Formula; Symmetry; Case; Functional; Remark; ΔH_f [eV per atom]; lab value
PbSn2HgS4; #65; -; PET-MAD-S 1.6 (machine-learned potential); -; -0.41; -
Ag4TiGeSe2Te4; #8; -; PET-MAD-S 1.6 (machine-learned potential); -; -0.30; -
Fe2NiAlC; #123; -; PBEsol; -; -0.24; -
MgSc2Rh; #123; -; r2SCAN; -; -0.57; -
Ga2Al4Sb3As3; #156; -; PBEsol; -; -0.23; -
K2CaTiSe4; #2; P-1-type ordering; PET-OMat-S (machine-learned potential); -; -1.38; -
WMoIr2Co4; #38; -; AM05; doubtful: it includes the strain energy of another functional's geometry; -0.17; -
CoPtNiSi6; #156; -; OFR2; -; -0.42; -
AgInSe2; R-3m; -; LDA; -; -0.35; AgInSe2 (I-42d): formation enthalpy = -241.8 kJ/mol
UPd2Ga3; #191; -; PET-OMat-S (machine-learned potential); not the ground state; -0.44; -
Zr6FeBi2; #189; -; LAK; doubtful: it includes the strain energy of another functional's geometry; -0.14; -
V2W2C3; #12; -; RPA@r2SCAN; -; -0.28; -
Sc4Pd3; #166; -; SOGGA11; -; -0.79; -
NiCuPTe2; #36; -; r2SCAN; -; -0.08; -
TaRhAl5; #123; -; HSE06; -; -0.54; -
CsBrCl6; C2/m; -; PBEsol; -; -0.63; -
MgMnRh2; Fm-3m; -; BLYP; not the ground state; -0.45; -
Co2Rh3Al4; Pmmm; -; PBEsol; -; -0.26; -
ordered SnSe0.75S0.25; #5; -; SCAN+rVV10; -; -0.23; -
Y2NiAl4Si2; #139; -; MACE-MPA-0 (machine-learned potential); -; -0.62; -
HfZrSe2Te2; #12; -; LDA; doubtful: it includes the strain energy of another functional's geometry; -1.04; -
Ba3Ce4O9; #146; -; MACE-MPA-0 (machine-learned potential); -; -3.16; -
Sb4N6O; #58; -; r2SCAN; -; 0.63; -
BaTiBi2; #63; -; revTPSS; doubtful: it includes the strain energy of another functional's geometry; -0.45; -
W3NiB3; #63; -; PBE; -; -0.42; -
Li4CuBr5; #160; -; TM; doubtful: it includes the strain energy of another functional's geometry; -1.41; -
Co2P2O7 (cobalt(II) pyrophosphate); #14; -; r2SCAN; -; -2.05; -
Ga2AlTe4; #39; -; r2SCAN; doubtful: it includes the strain energy of another functional's geometry; -0.35; -
Hf2ZnAl; #123; -; MACE-MPA-0 (machine-learned potential); -; -0.27; -
La2GeBr2; #164; -; PET-OMAD-S+D3(BJ) (machine-learned potential); doubtful: it relaxed to a cell whose proportions differ from the given one's by over 8%; -1.53; -
Mg3RuPd2Sn3; #189; -; HSE06; doubtful: it includes the strain energy of another functional's geometry; -0.53; -
Sr5PbTe6; P-31m; -; LDA; -; -1.57; -